Calculated properties

Formula; Space group; Case; Functional; Remark; Result
reaction Rh(cod)(Cp)* → Rh(Cp)* + cod* on Rh(111) precovered with 10.2 H per nm²; -; 1.57 nm² cell, cod: 1,5-cyclooctadiene; rev-vdW-DF2; "this method missed its lab check on clean surfaces' barriers; DFT didn't follow the whole path"; forward barrier Ea,fwd, referenced to the adsorbed reactant 1.64 eV
atomic chlorine adsorbed on the Si-terminated (111) surface of CoSi2 with 10.8 preadsorbed hydrogen atoms per nm²; -; 1.12 nm² cell; rev-vdW-DF2; -; "net adsorbate charge (Bader partitioning of the electron density) -0.73 e; work function change upon adsorption, ΔΦ 0.35 eV; harmonic ν_max of the adsorbate 301 cm-1"
H-terminated Si0.5Ge0.5(100)-(2×1) with one H per dimer atom; -; reaction Si-H* + ZrCp(NMe2)3 → Si-Zr(C5H5)(NMe2)2* + HNMe2 (ligand exchange on a hydrogen-ended surface), 1.22 nm² cell; r²SCAN+rVV10; "not checked against measurements; one random arrangement of the alloy"; "adsorption energy before reaction (negative if bound) -0.67 eV; E_rxn (separated products vs. separated reactants) -0.28 eV; E_rxn with the gaseous product still adsorbed, relative to the separated reactants -0.72 eV; energy required to desorb the gaseous product 0.44 eV"
reaction Al(CH3CH(CH2)CH3)(CH3)* → Al(CH3CH(CH2)CH3)* + CH3* on Al-terminated D023-ZrAl3(110); -; -; harmonic transition-state theory on optB88-vdW//rev-vdW-DF2; "the same calculation in rev-vdW-DF2 missed its lab check on barriers; no saddle, as the path falls straight to the products"; "log10 of the forward rate coefficient in s⁻¹ at 200 °C 12.6; log10 of the forward rate coefficient in s⁻¹ at 300 °C 12.6; log10 of the forward rate coefficient in s⁻¹ at 400 °C 12.5; log10 of the reverse reaction rate per site in s⁻¹ at unit coverages and 300 °C 11.0"
bixbyite indium oxide; Ia-3; N_O-Vac_In, charge +1, spin 1/2, on the In site with 6 O at a mean 2.19 Å, about C1 symmetry, nucleus: In with 6 O at 2.15 to 2.33 Å, 3.49 Å from the atom with the most spin; DD-PBE0 on HSE06 geometries; this charge is never the stable one; "CQ(¹¹⁵In) 191 MHz; ∫(ρ↑ − ρ↓) dV over the atom's Voronoi cell 0.003 electrons"
α-cristobalite SiO2(101) slab bearing 4.9 single silanols (≡Si-OH) per square nanometer of surface; -; "band of the bend of CH bonded to two C and Ru (mixed with the C-C stretch of CH3 bonded to C; C-C stretch of CH2 bonded to C and Ru; the higher in wavenumber of 2 such; one mode per cell) at the reacting site after the step O-H* + Ru(EtCp)(dmpd) → O-Ru(dmpd)* + EtCpH (dmpd = 2,4-dimethylpentadienyl), 1.6 nm² cell"; rev-vdW-DF2; "not checked against measurements; the product may have lower forms"; out-of-plane IR intensity per cell 0.0 km/mol
α-quartz germanium dioxide; -; Rh_Ge center; r²SCAN with HSE06 band edges; "a charge may not be stable; the carriers may be the host's own; a further charge may be stable"; most positive stable charge state 3 e
single Si atom adsorbed on Al(110); -; -; RPBE; not checked against measurements; adatom adsorption energy E_ads (gas-phase atom as zero, negative if bound) -4.494 eV
HCl* → Cl* + H* on Si-terminated TaSi2(10-12) with 9.2 Cl/nm² preadsorbed; -; 1.53 nm² cell; rev-vdW-DF2; "this method missed its lab check on clean surfaces' barriers; the layer has a lower arrangement that the search missed; the surface itself rearranges; the layer rearranges into a higher form than its reference, and a lower one may exist; may include a further rebuilding of the surface; the layer is metastable"; "ETS relative to the gas-phase reactant 1.04 eV; ΔETS relative to the clean surface (gas-phase reference for both) 1.19 eV"
aqueous reaction Si(CH3)2(OSiH3)(CH=CH2) + H3PO4 → Si(CH3)2(CH=CH2)(OP(O)(OH)2) + SiH3(OH); -; undissociated molecules at 1 mol/L in pure water, no explicit solvent; LC-ωPBE-D3(BJ)/SMD//B3LYP-D4; checked against only a few measurements; Gibbs free energy change for the reaction at 25 °C -1.5 kJ mol⁻¹
the aqueous cleavage of the Zn-O bond of Zn(OH)(H2O)2-OSn(OH)3 (a cluster model of an oxide of In, Ga, Zn or Sn, such as IGZO or ITO) by H2O2 (keeping its O-O bond); -; 3 further explicit waters, etchant at 1 mol/L, a path on which the metal first binds the new group; ωB97M-V/SMD//B3LYP-D4; "this method missed its lab check; the change with temperature is unreliable; the metal has fewer neighbors than in many solids, so may react far more easily than its film; the metal may hold too few waters; ωB97M-V's barriers on metals are below measured ones; forms with a further bridge, which can be much lower, were left out"; "Gibbs free energy barrier at 80 °C (largest rise from the reactants or any preceding minimum) 35.5 kJ mol⁻¹; log10 of the Eyring rate constant per bond (s⁻¹) at 80 °C and 1 M etchant 7.6"
F-43m ZnTe containing 5.6×10²⁰ cm⁻³ of Sb_Te defects (3.12% of Te sites); -; periodic array of neutral dopants, at the undoped r2SCAN+rVV10 lattice; DFT-r2SCAN; not checked against measurements; "average relative change in lattice parameter for an unconstrained cell -0.033 %; (Δa/a)/N_dopant -0.60 Å³; theoretical shift in band-gap energy when only the dopants' lattice strain is included 0.005 eV"
a single C adatom on bare RuAl(110); -; -; rev-vdW-DF2; -; "d_min(adatom–Ru) at the lowest-energy adsorption site 1.85 Å; adatom height at the lowest-energy site, relative to the outermost atom of the clean surface 1.13 Å; Bader charge at the lowest-energy site -0.83 e; absolute value of the Hirshfeld-projected spin moment on the adatom, most stable site 0.00 μ_B"
thermal ALD of CuAl on Al/Cu-terminated η2-CuAl(001) (axes b < c < a) from Cu(P(CH3)3)(acac), then Al(N(CH3)2)3, then H2; -; doses: 10 Pa for 2 s then 100 Pa for 10 s then 100 Pa for 10 s, with 5 s purges, acac: acetylacetonate; a mean-field microkinetic model on rev-vdW-DF2 (worse than guessing on published processes); "this model missed its lab check; growth from the precursor alone may be false; the model has no sink for the precursor's carbon, so any that stays limits growth; saturation is unsure, as dense layers rebuild the surface; no growth of CuAl, with solid Al2O3 favoured; that may be false, as this functional puts deposition too far uphill; the co-reactant alone keeps depositing its own metal"; "net Al growth per cycle at 100 °C 0.00 atoms/nm²; net Cu growth per cycle at 100 °C 0.00 atoms/nm²"
Si(OEt)4 adsorbed on a free monolayer of WS2; -; coverage 0.72 per nm², intact; rev-vdW-DF2//r²SCAN+rVV10; not checked against measurements; Ead (negative values indicate attraction to the surface) -0.70 eV
diamond-cubic Ge; Fd-3m; C on Ge's site next to N on Ge's site, in its lowest form at each charge; DD-r²SCAN; -; "V_rel (q = 0) -35.7 Å³; slope of the defect formation energy versus biaxial strain in the (001) plane (tensile positive) for charge state 0 214 meV/%; strain derivative of the defect formation energy for uniaxial stress along [110] (tensile strain positive), charge state 0, minimum over defect orientations 20 meV/%; rate of change of the formation energy with uniaxial-stress tensile strain along [110], q = 0, highest value over orientations 189 meV/%"
an extra Y atom in amorphous Ni60Nb40; -; relaxed from the largest voids, mean over sites; PBEsol on r²SCAN geometries; "the same calculation in r2SCAN missed its lab check; a learned potential made the glass; single hops understate the barrier to diffusion"; minimum single-hop barrier 1.90 eV
hydroxylated monoclinic ZrO2(001) slab carrying 7.5 bridging OH groups per square nanometer; -; band of the symmetric C-H stretch of CH3 bonded to Si (3 modes per cell) at the reacting site after the step O-H* + SiMe3(NMe2) → O-SiMe3* + HNMe2, 1.1 nm² cell; r²SCAN+rVV10; the product may have lower forms; "d_avg of the bonds involved in the stretching mode 1.095 Å; interatomic force constant along the bond axis, from the Cartesian Hessian 29.9 eV/Å²"
MgO (magnesium oxide); -; Ga_Mg-N_O, charge -1, spin 1/2, about C4v symmetry, nucleus: Mg with 6 O at 1.97 to 2.12 Å, 4.46 Å from the atom with the most spin; DD-PBE0 on HSE06 geometries; "this charge is never the stable one; the isotropic part lacks core polarization"; "isotropic HFCC of magnesium-25 -8.90 MHz; axial component b of the ²⁵Mg hyperfine tensor (A∥ = A_iso + 2b) -0.44 MHz"
exchange reaction Pt(CH3)F5(g) + Al(CH3)3(g) → Pt(CH3)2F4(g) + Al(CH3)2F(g); -; -; CCSD(T)//ωB97X-D3(BJ); "not checked against measurements; a large T1 diagnostic; a species has a lower, rearranged form; strong spin-orbit coupling is left out; a species is a high-lying triplet, not what would really form"; ΔHr(T = 298 K) -452.6 kJ mol⁻¹
hafnon (hafnium silicate); -; Cu_Hf center, charge -1, spin 1, about C2v symmetry, nucleus: Cu with 6 O at 1.99 to 2.18 Å, part of the defect and with the most spin; r²SCAN on HSE06 geometries; "transition-metal guests' couplings missed their lab check; much of the isotropic part may be the PAW potential's error; the orbital term is left out, and may be large"; ⁶³Cu isotropic hyperfine constant -214 MHz
gaseous RuCl3F; -; -; ωB97M-V//ωB97X-D3(BJ); a ground state's spin is unsure; "singlet–triplet gap (ET − ES) 20.1 kJ mol⁻¹; energy of the quintet relative to the singlet 15.4 kJ/mol"
clean GaSb (110); -; "reaction GaCl3(g) → GaCl2* + Cl* (dissociative adsorption; GaCl2 goes to the Sb atom and Cl to the Ga atom) at two bonded surface atoms (bare Ga and bare Sb), 1.58 nm² cell"; rev-vdW-DF2//r²SCAN+rVV10; not checked against measurements; "adsorption energy before reaction (negative if bound) -1.89 eV; reaction energy relative to the separated reactants -1.58 eV"
AlAs (aluminum arsenide); F-43m; under a constant hydrostatic pressure of 4 GPa, in shear on (111) along [11-2], other stresses relaxed, stress and strain counted from the hydrostatic state; RPBE; -; "true shear stress τ at γ = 1.4% 0.44 GPa; true shear stress τ at γ = 3.5% 1.06 GPa; true shear stress τ at γ = 7% 1.98 GPa; true shear stress τ at γ = 10.5% 2.74 GPa; true shear stress τ at γ = 14% 3.37 GPa; true shear stress τ at γ = 17.5% 3.87 GPa"
GaAs(110), with one OH on each top Ga and one H on each top As; -; "F atom (in F5W; bonded to W; F-W 1.87 Å) of the adsorbed product of the step O-H* + WF6 → O-WF5* + HF, coverage 0.74 per nm²"; r²SCAN on r²SCAN+rVV10 geometries; "the surface is metastable, as it has a lower form; the product may have lower forms; less sure, as electrons probably drifted into a level that the hole pulls down"; "F Bader charge (core-hole state, incl. hole charge) 0.05 e; core-hole-induced increase in the adsorbate's Bader electron count (overestimates CT) 0.40"
gaseous WCp(CO)(NO); -; name: carbonyl(cyclopentadienyl)(nitrosyl)tungsten; G0W0@ωB97X-D3(BJ)//ωB97X-D3(BJ); "not checked against measurements; a ground state's spin is unsure"; "EB of occupied level 13 (numbered from the HOMO, degenerate levels grouped) 17.9 eV; EB of occupied level 14 (numbered from the HOMO, degenerate levels grouped) 18.2 eV; EB of occupied level 15 (numbered from the HOMO, degenerate levels grouped) 18.7 eV; EB of occupied level 16 (numbered from the HOMO, degenerate levels grouped) 20.8 eV; EB of occupied level 17 (numbered from the HOMO, degenerate levels grouped) 23.3 eV; EB of occupied level 18 (numbered from the HOMO, degenerate levels grouped) 27.7 eV"
GaN (gallium nitride); -; Fe_Ga-N_i, charge +2, spin 2, about C1 symmetry, nucleus: N with 1 Fe at 1.93 Å and 3 Ga at 1.96 Å, 1.93 Å from the atom with the most spin; DFT-HSE06; may be spin-contaminated; PAW-sphere p spin population of the atom 0.114 electrons
product-side complex on the gas-phase ligand-exchange pathway from ZrF4 + TiCl4 to ZrClF3 + TiCl3F; -; singlet; r²SCAN-D4//ωB97X-D3(BJ); not checked against measurements; ΔH(298 K) relative to separated reactants -53.2 kJ mol⁻¹
baddeleyite-type hafnium oxide; -; Ca_Hf-W_Hf, charge -2, spin 1, about C1 symmetry, nucleus: Hf with 7 O at 2.06 to 2.25 Å, 3.41 Å from the atom with the most spin; PBEsol on HSE06 geometries; "hardly checked against measurements for such a metal; the isotropic part lacks core polarization"; "A_iso(¹⁷⁷Hf) 9.20 MHz; ¹⁷⁷Hf anisotropic hyperfine parameter b (A∥ = a + 2b) -0.25 MHz"
adsorbed Pd monomer at a type-B step (triangular microfacet) on Hf(0001); -; -; transition-state theory on r²SCAN+rVV10 with PBEsol's prefactor; "this method missed its lab check on barriers; the slab's magnetism may be an artefact; the prefactor is assumed, and may be tenfold off"; "rate constant k(25 °C) per path for descent of the step by the exchange mechanism 0.26 s⁻¹; rate constant k(100 °C) per path for descent of the step by the exchange mechanism 100 s⁻¹; rate constant k(250 °C) per path for descent of the step by the exchange mechanism 95000 s⁻¹; rate constant k(400 °C) per path for descent of the step by the exchange mechanism 4.2e+06 s⁻¹"
Hf(NMe2)4 adsorbed on AlN(10-10), with one NH2 on each top Al and one H on each top N; -; coverage 1.08 per nm², intact; ωB97M-V//r²SCAN+rVV10; not checked against measurements; Ead (negative values indicate attraction to the surface) -1.17 eV
reaction Ru(C2H5)Cp(CO)2* → Ru(cyclo[CCHCHCHCH])(C2H5)(CO)2* + H* on Ru(10-15) precovered with 8.9 O per nm²; -; 1.69 nm² cell; r²SCAN+rVV10//rev-vdW-DF2; "the same calculation in rev-vdW-DF2 missed its lab check on clean surfaces' barriers; the layer has a lower arrangement that the search missed; the layer rearranges into a higher form than its reference, and a lower one may exist; the search may have missed a lower arrangement of the layer"; ETS relative to the gas-phase reactant -1.42 eV